Calculated properties

near-interface O vacancy in SiO2/4H-SiC(11-20), d = 2.2 Å from interface 2 into a-SiO2, local coordination 2 × Si | HSE06 (remark: one site in one model; a metastable level; not converged with the cell's size; this method missed its lab check) | ε_vert(+2 → +1) − E_VBM of 4H-SiC: 2.60 eV | Franck-Condon shift in the final state of the +2 → +1 charge transition: 1.88 eV | ε_vert(+1 → +2) − E_VBM of 4H-SiC: 0.05 eV | Franck-Condon shift in the final state of the +1 → +2 charge transition: 0.67 eV | 1D configuration coordinate offset ΔQ, charge states +2/+1: 2.8 amu^½ Å